Computed values

Mo3 Sn4 Y2 (space group #71), wavelength: 250, thickness: 10
functional: r²SCAN, from the optical spectrum
plasma energy of the free electrons: 2.62 eV

Ac1 N3 W1 (space group #161)
functional: r²SCAN
net moment: 0.00 μB per atom

S2 Sr1 Te1 (space group #113), temperature: 300
functional: Boltzmann equation in PET-MAD (on a structure that the potential relaxed and DFT didn't)
free path beyond which half of the heat is carried at 300 K by the Boltzmann equation in a learned potential: 5.4 nm

potassium zirconate (space group #12)
functional: r²SCAN
net moment: 0.00 μB per atom

LiUO2(BO3) (space group P1)
functional: r²SCAN+rVV10
lowest optical vibration: 149 cm⁻¹
highest vibration at Γ, with the longitudinal shift: 1445 cm⁻¹
total width of the hyperbolic ranges: 592 cm⁻¹
lowest polar vibration: 181 cm⁻¹

barium carbonate (space group #182)
functional: r²SCAN
energy of formation: -2.38 eV per atom
measured: BaCO3 (witherite, Pnma): formation enthalpy = -291.3 kcal/mol (single crystal, 298 K)

LiCa3N (space group R3m)
functional: PBEsol
volume: 26.6 Å³ per atom

SrNH (space group Pnma)
functional: r²SCAN+rVV10
net moment: 0.00 μB per atom